First-principles data

| formula | case | theory | remark | vertical ionization energy [eV] | adiabatic ionization potential [eV] | EA (vertical) [eV] | adiabatic electron affinity [eV] | anion vertical electron detachment energy (VEDE) [eV] |
|---|---|---|---|---|---|---|---|---|
| gaseous In(allyl)2 | name: bis(allyl)indium | B2GP-PLYP-D3(BJ)//ωB97X-D3(BJ) | not checked against measurements | 6.47 | 5.97 | 1.43 | 1.88 | 2.07 |